Relaxed structures from a DFT study of the etch step (*Si)2SiI2 + I(g) → (*Si)SiI3 + *Si• (I• breaking the Si-Si back bond; once the site has reacted with 1 HI) on Si(100)-(2×1), with one H on each dimer atom

They can include metastable forms and reference structures, such as a clean host or a free molecule. Learned potentials proposed many of the starting structures, and made any amorphous part.

A slab (H24I2Si56), relaxed in r2SCAN+rVV10 with the first 32 atoms held:
82
Lattice="10.8715 0 0 0 10.8715 0 0 0 27.5" pbc="T T F"
H 0.806 0.806 6.005
H 6.239 0.804 6
H 1.912 1.912 6.005
H 7.35 1.914 6
H 3.524 3.524 6.005
H 8.957 3.522 6
H 4.63 4.63 6.005
H 10.068 4.632 6
H 0.804 6.239 6
H 6.242 6.242 6.005
H 7.348 7.348 6.005
H 1.914 7.35 6
H 3.522 8.957 6
H 8.959 8.959 6.005
H 4.632 10.068 6
H 10.066 10.066 6.005
Si 0 0 6.928
Si 5.436 0 6.928
Si 2.718 2.718 6.928
Si 8.154 2.718 6.928
Si 0 5.436 6.928
Si 5.436 5.436 6.928
Si 2.718 8.154 6.928
Si 8.154 8.154 6.928
Si 4.077 1.359 8.287
Si 9.513 1.359 8.287
Si 1.359 4.077 8.287
Si 6.795 4.077 8.287
Si 4.077 6.795 8.287
Si 9.513 6.795 8.287
Si 1.359 9.513 8.287
Si 6.795 9.513 8.287
Si 8.126 0.027 9.647
Si 0.007 2.736 9.642
Si 5.459 2.695 9.645
Si 8.164 5.422 9.636
Si 0.021 8.133 9.646
Si 5.418 8.146 9.642
Si 2.732 10.861 9.635
Si 2.691 5.463 9.654
Si 4.077 4.077 10.927
Si 9.51 9.514 10.92
Si 1.399 1.384 10.958
Si 9.544 4.108 11.026
Si 6.769 6.754 10.961
Si 4.047 9.482 11.025
Si 6.789 1.365 11.089
Si 1.352 6.801 11.098
Si 0.014 0.011 12.223
Si 8.143 8.138 12.225
Si 2.771 2.75 12.314
Si 5.399 5.383 12.319
Si 8.202 2.783 12.405
Si 5.371 10.824 12.405
Si 10.843 5.462 12.493
Si 2.691 8.185 12.489
Si 9.597 1.339 13.651
Si 4.018 1.358 13.748
Si 1.385 4.008 13.744
Si 6.796 4.135 13.749
Si 4.138 6.773 13.748
Si 6.816 9.428 13.651
Si 9.417 6.905 13.763
Si 1.248 9.609 13.76
H 6.881 1.271 14.279
Si 5.897 2.256 14.83
Si 8.558 10.468 14.812
Si 10.23 8.797 14.922
Si 2.195 0.511 14.984
Si 0.483 2.207 14.965
Si 7.641 5.959 14.986
Si 5.944 7.671 14.964
Si 2.78 5.37 15.055
H 8.183 10.843 16.208
H 6.09 2.059 16.287
H 0.072 2.593 16.346
H 5.563 8.085 16.346
H 2.557 0.132 16.381
H 8.018 5.596 16.383
H 10.384 8.652 16.392
I 1.411 6.673 16.624
I 4.076 4.122 16.759

A slab (H24I3Si56), relaxed in r2SCAN+rVV10 with the first 32 atoms held:
83
Lattice="10.8715 0 0 0 10.8715 0 0 0 27.5" pbc="T T F"
H 0.806 0.806 6.005
H 6.239 0.804 6
H 1.912 1.912 6.005
H 7.35 1.914 6
H 3.524 3.524 6.005
H 8.957 3.522 6
H 4.63 4.63 6.005
H 10.068 4.632 6
H 0.804 6.239 6
H 6.242 6.242 6.005
H 7.348 7.348 6.005
H 1.914 7.35 6
H 3.522 8.957 6
H 8.959 8.959 6.005
H 4.632 10.068 6
H 10.066 10.066 6.005
Si 0 0 6.928
Si 5.436 0 6.928
Si 2.718 2.718 6.928
Si 8.154 2.718 6.928
Si 0 5.436 6.928
Si 5.436 5.436 6.928
Si 2.718 8.154 6.928
Si 8.154 8.154 6.928
Si 4.077 1.359 8.287
Si 9.513 1.359 8.287
Si 1.359 4.077 8.287
Si 6.795 4.077 8.287
Si 4.077 6.795 8.287
Si 9.513 6.795 8.287
Si 1.359 9.513 8.287
Si 6.795 9.513 8.287
Si 8.128 0.019 9.64
Si 5.456 2.687 9.646
Si 8.161 5.422 9.632
Si 2.689 5.461 9.644
Si 0.022 8.131 9.644
Si 5.407 8.172 9.643
Si 0.013 2.726 9.653
Si 2.739 10.867 9.66
Si 4.072 4.077 10.912
Si 6.782 6.788 10.928
Si 9.515 9.515 10.913
Si 1.424 1.406 10.998
Si 9.516 4.086 11.02
Si 6.778 1.335 11.08
Si 1.362 6.802 11.085
Si 4.058 9.496 11.075
Si 5.428 5.386 12.247
Si 8.131 8.162 12.229
Si 0.035 10.863 12.214
Si 8.175 2.721 12.409
Si 2.791 2.808 12.381
Si 10.824 5.452 12.441
Si 2.719 8.146 12.515
Si 5.394 10.843 12.483
Si 9.597 1.295 13.638
Si 6.748 4.099 13.664
Si 4.194 6.701 13.739
Si 9.406 6.866 13.7
Si 6.835 9.421 13.729
Si 4.056 1.419 13.829
Si 1.333 4.08 13.772
Si 1.272 9.587 13.75
H 7.069 1.374 14.698
Si 0.445 2.229 14.937
Si 7.638 5.878 14.929
Si 10.272 8.709 14.905
Si 8.636 10.41 14.856
Si 2.156 0.539 14.979
Si 5.976 7.609 14.979
Si 2.776 5.401 15.105
Si 5.881 2.072 15.256
H 0.004 2.575 16.319
H 6.324 3.071 16.253
H 8.057 5.486 16.306
H 8.369 10.79 16.268
H 2.404 0.162 16.394
H 5.589 7.933 16.376
H 10.422 8.43 16.353
I 2.074 7.183 16.673
I 3.502 3.744 16.809
I 5.397 0.266 17.075

A slab (H24I3Si56, net moment 1 μB), relaxed in r2SCAN+rVV10 with the first 32 atoms held:
83
Lattice="10.8715 0 0 0 10.8715 0 0 0 27.5" pbc="T T F"
H 0.806 0.806 6.005
H 6.239 0.804 6
H 1.912 1.912 6.005
H 7.35 1.914 6
H 3.524 3.524 6.005
H 8.957 3.522 6
H 4.63 4.63 6.005
H 10.068 4.632 6
H 0.804 6.239 6
H 6.242 6.242 6.005
H 7.348 7.348 6.005
H 1.914 7.35 6
H 3.522 8.957 6
H 8.959 8.959 6.005
H 4.632 10.068 6
H 10.066 10.066 6.005
Si 0 0 6.928
Si 5.436 0 6.928
Si 2.718 2.718 6.928
Si 8.154 2.718 6.928
Si 0 5.436 6.928
Si 5.436 5.436 6.928
Si 2.718 8.154 6.928
Si 8.154 8.154 6.928
Si 4.077 1.359 8.287
Si 9.513 1.359 8.287
Si 1.359 4.077 8.287
Si 6.795 4.077 8.287
Si 4.077 6.795 8.287
Si 9.513 6.795 8.287
Si 1.359 9.513 8.287
Si 6.795 9.513 8.287
Si 8.126 0.022 9.64
Si 5.454 2.688 9.644
Si 8.164 5.42 9.629
Si 2.688 5.461 9.644
Si 0.023 8.131 9.641
Si 5.406 8.172 9.637
Si 0.017 2.725 9.653
Si 2.737 10.867 9.659
Si 4.07 4.076 10.914
Si 6.785 6.795 10.918
Si 9.518 9.52 10.909
Si 1.427 1.407 11.003
Si 9.515 4.078 11.021
Si 6.769 1.334 11.081
Si 1.358 6.799 11.086
Si 4.052 9.486 11.068
Si 5.42 5.408 12.231
Si 8.137 8.163 12.219
Si 0.033 10.865 12.215
Si 8.183 2.705 12.402
Si 2.791 2.813 12.389
Si 10.822 5.45 12.438
Si 2.712 8.142 12.513
Si 5.383 10.833 12.467
Si 9.596 1.29 13.649
Si 6.816 4.174 13.606
Si 4.189 6.699 13.744
Si 9.417 6.879 13.698
Si 6.834 9.421 13.707
Si 4.045 1.394 13.825
Si 1.328 4.08 13.777
Si 1.267 9.585 13.751
H 7.023 1.388 14.743
Si 8.629 10.401 14.85
Si 0.449 2.222 14.942
Si 7.659 5.914 14.929
Si 10.276 8.71 14.9
Si 2.155 0.523 14.971
Si 5.974 7.62 14.968
Si 2.768 5.4 15.115
Si 5.782 1.94 15.344
H 6.144 3.201 16.023
H 0.008 2.563 16.324
H 8.061 5.491 16.303
H 10.418 8.429 16.348
H 8.343 10.769 16.263
H 2.437 0.149 16.383
H 5.594 7.965 16.364
I 2.093 7.213 16.665
I 3.409 3.747 16.864
I 5.432 0.364 17.274

A slab (H24I3Si56, net moment 1 μB), relaxed in r2SCAN+rVV10 with the first 32 atoms held:
83
Lattice="10.8715 0 0 0 10.8715 0 0 0 27.5" pbc="T T F"
H 0.806 0.806 6.005
H 6.239 0.804 6
H 1.912 1.912 6.005
H 7.35 1.914 6
H 3.524 3.524 6.005
H 8.957 3.522 6
H 4.63 4.63 6.005
H 10.068 4.632 6
H 0.804 6.239 6
H 6.242 6.242 6.005
H 7.348 7.348 6.005
H 1.914 7.35 6
H 3.522 8.957 6
H 8.959 8.959 6.005
H 4.632 10.068 6
H 10.066 10.066 6.005
Si 0 0 6.928
Si 5.436 0 6.928
Si 2.718 2.718 6.928
Si 8.154 2.718 6.928
Si 0 5.436 6.928
Si 5.436 5.436 6.928
Si 2.718 8.154 6.928
Si 8.154 8.154 6.928
Si 4.077 1.359 8.287
Si 9.513 1.359 8.287
Si 1.359 4.077 8.287
Si 6.795 4.077 8.287
Si 4.077 6.795 8.287
Si 9.513 6.795 8.287
Si 1.359 9.513 8.287
Si 6.795 9.513 8.287
Si 8.127 0.026 9.646
Si 0.01 2.732 9.644
Si 5.456 2.692 9.646
Si 8.167 5.419 9.629
Si 0.021 8.133 9.643
Si 5.417 8.15 9.639
Si 2.73 10.869 9.649
Si 2.69 5.462 9.651
Si 4.068 4.073 10.925
Si 6.781 6.762 10.942
Si 9.516 9.516 10.917
Si 1.403 1.402 10.986
Si 9.532 4.092 11.02
Si 4.05 9.481 11.033
Si 6.788 1.361 11.088
Si 1.35 6.798 11.092
Si 0.02 0.005 12.227
Si 8.144 8.144 12.219
Si 5.427 5.371 12.277
Si 2.762 2.793 12.363
Si 8.203 2.762 12.414
Si 5.375 10.829 12.414
Si 10.82 5.461 12.466
Si 2.697 8.168 12.49
Si 9.602 1.318 13.665
Si 6.793 4.131 13.734
Si 4.187 6.749 13.708
Si 9.407 6.888 13.744
Si 6.83 9.437 13.657
Si 4.023 1.368 13.76
Si 1.328 4.063 13.789
Si 1.254 9.595 13.76
H 6.895 1.28 14.404
Si 8.585 10.435 14.843
Si 5.884 2.282 14.861
Si 5.96 7.667 14.946
Si 10.25 8.745 14.923
Si 2.194 0.509 14.98
Si 0.478 2.205 14.981
Si 7.637 5.948 14.974
Si 2.805 5.412 15.055
H 8.209 10.807 16.239
H 6.025 2.211 16.334
H 5.558 8.067 16.325
H 2.553 0.132 16.379
H 0.058 2.535 16.37
H 7.983 5.58 16.373
H 10.427 8.48 16.371
I 2.113 7.258 16.616
I 3.697 3.914 16.798
I 10.69 5.46 17.977

A slab (H24I3Si56, net moment 1 μB), relaxed in r2SCAN+rVV10 with the first 32 atoms held:
83
Lattice="10.8715 0 0 0 10.8715 0 0 0 27.5" pbc="T T F"
H 0.806 0.806 6.005
H 6.239 0.804 6
H 1.912 1.912 6.005
H 7.35 1.914 6
H 3.524 3.524 6.005
H 8.957 3.522 6
H 4.63 4.63 6.005
H 10.068 4.632 6
H 0.804 6.239 6
H 6.242 6.242 6.005
H 7.348 7.348 6.005
H 1.914 7.35 6
H 3.522 8.957 6
H 8.959 8.959 6.005
H 4.632 10.068 6
H 10.066 10.066 6.005
Si 0 0 6.928
Si 5.436 0 6.928
Si 2.718 2.718 6.928
Si 8.154 2.718 6.928
Si 0 5.436 6.928
Si 5.436 5.436 6.928
Si 2.718 8.154 6.928
Si 8.154 8.154 6.928
Si 4.077 1.359 8.287
Si 9.513 1.359 8.287
Si 1.359 4.077 8.287
Si 6.795 4.077 8.287
Si 4.077 6.795 8.287
Si 9.513 6.795 8.287
Si 1.359 9.513 8.287
Si 6.795 9.513 8.287
Si 8.13 0.019 9.633
Si 5.443 2.699 9.641
Si 8.183 5.413 9.646
Si 2.684 5.453 9.647
Si 0.03 8.107 9.633
Si 5.414 8.17 9.641
Si 2.727 0.016 9.656
Si 0.003 2.739 9.652
Si 4.052 4.069 10.931
Si 6.786 6.779 10.926
Si 9.519 9.493 10.879
Si 1.387 1.417 11
Si 4.062 9.518 11.045
Si 6.791 1.365 11.056
Si 9.55 4.086 11.07
Si 1.338 6.762 11.098
Si 5.411 5.401 12.236
Si 8.167 8.142 12.213
Si 0.005 10.841 12.192
Si 8.191 2.719 12.413
Si 2.757 2.791 12.4
Si 2.695 8.156 12.429
Si 5.424 10.869 12.433
Si 10.852 5.429 12.566
Si 9.55 1.225 13.639
Si 4.152 6.778 13.627
Si 6.864 9.449 13.647
Si 6.78 4.131 13.654
Si 1.264 9.55 13.69
Si 4.045 1.386 13.769
Si 9.403 6.882 13.772
Si 1.342 3.98 13.936
Si 5.903 7.697 14.848
Si 2.226 0.415 14.926
Si 0.445 2.02 14.927
Si 7.547 5.978 14.9
Si 10.331 8.695 14.947
Si 8.614 10.369 14.9
Si 5.324 2.921 15.003
H 4.422 4.002 15.483
H 6.009 2.309 16.176
Si 1.736 4.785 16.19
H 5.588 8.125 16.24
H 10.863 2.217 16.327
H 7.699 5.627 16.336
H 8.228 10.789 16.279
H 2.556 10.86 16.316
H 10.693 8.388 16.357
I 2.788 6.952 16.752
I 10.337 5.095 17.099
I 2.73 3.139 17.768

A slab (H24I3Si56, net moment 1 μB), relaxed in r2SCAN+rVV10 with the first 32 atoms held:
83
Lattice="10.8715 0 0 0 10.8715 0 0 0 27.5" pbc="T T F"
H 0.806 0.806 6.005
H 6.239 0.804 6
H 1.912 1.912 6.005
H 7.35 1.914 6
H 3.524 3.524 6.005
H 8.957 3.522 6
H 4.63 4.63 6.005
H 10.068 4.632 6
H 0.804 6.239 6
H 6.242 6.242 6.005
H 7.348 7.348 6.005
H 1.914 7.35 6
H 3.522 8.957 6
H 8.959 8.959 6.005
H 4.632 10.068 6
H 10.066 10.066 6.005
Si 0 0 6.928
Si 5.436 0 6.928
Si 2.718 2.718 6.928
Si 8.154 2.718 6.928
Si 0 5.436 6.928
Si 5.436 5.436 6.928
Si 2.718 8.154 6.928
Si 8.154 8.154 6.928
Si 4.077 1.359 8.287
Si 9.513 1.359 8.287
Si 1.359 4.077 8.287
Si 6.795 4.077 8.287
Si 4.077 6.795 8.287
Si 9.513 6.795 8.287
Si 1.359 9.513 8.287
Si 6.795 9.513 8.287
Si 8.13 0.019 9.632
Si 5.443 2.698 9.641
Si 8.183 5.413 9.645
Si 2.685 5.452 9.647
Si 0.03 8.106 9.634
Si 5.414 8.169 9.641
Si 2.727 0.015 9.657
Si 0.003 2.739 9.651
Si 4.053 4.069 10.93
Si 6.787 6.779 10.925
Si 9.519 9.493 10.879
Si 1.387 1.417 11
Si 4.063 9.518 11.046
Si 6.791 1.365 11.056
Si 9.551 4.087 11.07
Si 1.34 6.762 11.099
Si 5.412 5.402 12.235
Si 8.168 8.143 12.212
Si 0.005 10.84 12.192
Si 8.191 2.72 12.412
Si 2.758 2.79 12.399
Si 2.697 8.156 12.43
Si 5.424 10.869 12.434
Si 10.853 5.43 12.565
Si 9.55 1.225 13.638
Si 4.154 6.779 13.627
Si 6.866 9.45 13.647
Si 6.78 4.131 13.655
Si 1.265 9.551 13.69
Si 4.044 1.386 13.769
Si 9.403 6.883 13.771
Si 1.341 3.978 13.932
Si 5.905 7.697 14.848
Si 2.227 0.415 14.926
Si 0.445 2.019 14.925
Si 7.549 5.977 14.901
Si 10.331 8.694 14.947
Si 8.615 10.369 14.901
Si 5.325 2.92 15.004
H 4.426 4.004 15.487
H 6.009 2.307 16.176
Si 1.74 4.781 16.185
H 5.588 8.127 16.238
H 10.863 2.222 16.324
H 7.702 5.63 16.337
H 8.229 10.79 16.28
H 2.557 10.858 16.315
H 10.694 8.385 16.356
I 2.799 6.949 16.735
I 10.344 5.1 17.098
I 2.734 3.137 17.765
